Simulation summary

crystal & symmetry & system & method & remark & result \\
\hline
TeSe5 & C2 & P substituting for Te, under +1.5% of biaxial strain in the (010) plane (on the ordered crystal's own axes), 1 in 6 & GGA-PBE & doubtful: it includes the strain energy of another functional's geometry & substitution energy E$_{sub}$ 0.49 eV \\
TiTaRuCo & P4mm & (110) surface, 4.3 Å film & GGA-PBEsol & - & density of states within about 0.2 eV of the Fermi energy 0.695 states/eV per atom; largest single-site spin moment (m$_{max}$) 0.000 μB \\
trigonal K$_2$PtC$_2$ & P-3m1, No. 164 & N atom occupying a C lattice site, 1 out of 12 & rev-vdW-DF2 & doubtful: it includes the strain energy of another functional's geometry & substitution energy E$_{sub}$ -0.89 eV \\
trigonal HgMg$_3$S$_3$Se & P3m1, No. 156 & - & GGA-PBE & - & V/N 25.0 Å3/atom \\
trigonal LuF$_3$ & P-3m1, No. 164 & - & GGA-PBEsol & - & V/N 13.8 Å3/atom \\
corundum V$_2$O$_3$ & - & (0001) face, film thickness 4.7 Å & PBEsol+U & doubtful: the result may owe much to the strain of another method's geometry & spin polarisation in the vicinity of the Fermi level 100 %; largest single-site spin moment (m$_{max}$) 2.051 μB \\
KMo3Se3 & P63/m & neutral Mo vacancy, 28-atom cell, from the pure elements & GGA-PBEsol & doubtful & defect formation energy 2.29 eV \\
monoclinic CdSnGe$_2$O$_7$ & C2, No. 5 & - & PBE+D3(BJ) & - & directionally averaged hole effective mass (harmonic mean) 2.569 mₑ \\
tetragonal Ag$_2$ZnO$_4$ & I4$_1$/amd, No. 141 & - & PBEsol+U & - & calculated largest energy gap near the Fermi level 0.361 eV; calculated HOMO-LUMO gap 0.361 eV \\
rhombohedral Mo$_2$S$_3$Se & R3m, No. 160 & Fe atom occupying a Mo lattice site (next to 6 S), 1 out of 8 & PBE+D3(BJ) & - & substitution energy E$_{sub}$ 2.83 eV \\
cubic Ga$_4$PN$_3$ & P-43m, No. 215 & Se atom occupying a N lattice site, 1 out of 12 & r2SCAN+SOC & doubtful: it includes the strain energy of another functional's geometry & substitution energy E$_{sub}$ 0.28 eV \\
NbAs & I41md & Zr substituting for Nb, 25% Zr & GGA-PBE & - & unit-cell parameter a 3.504 Å; cell length c 11.99 Å; average bond length at the dopant site (6 nearest neighbors) 2.692 Å; ΔV$_{atom}$/V$_{atom}$ 3.885 % \\